DFT results

α-cristobalite SiO2(101) slab terminated by 4.9 single Si–OH groups per nm² of surface, etch step (*O)3SiF + H2S(g) → (*O)2SiF(SH) + *OH (H2S breaking the Si-O back bond), computational cell spanning 1.63 nm² in the surface plane by r2SCAN+rVV10 (remark: this method missed its lab check on barriers) → reaction barrier measured from the adsorbed initial state 1.93 eV, ETS (relative to separated reactants) 1.45 eV, reverse barrier 0.35 eV
Si(100)-(2×1), with one Cl on each dimer atom, etch step (*Ge)2(*SiCl)SiCl + Cl(g) → (*Ge)2SiCl2 + *SiCl• (Cl• breaking the Si-Si dimer bond; Ge in place of two of the site's Si neighbours), 1.18 nm² cell by RPBE//r2SCAN+rVV10 (remark: r2SCAN+rVV10 missed its lab check on barriers; a structure isn't fully relaxed; its electronic state is in doubt; other bonds change too; semilocal DFT tends to lower or remove radicals' barriers; the etchant has already bound at the start; the path was followed in a higher electronic state; the saddle may be that of another motion) → forward barrier measured from an intermediate 0.18 eV, max_(i<j) (Ej − Ei) along the reaction path 0.22 eV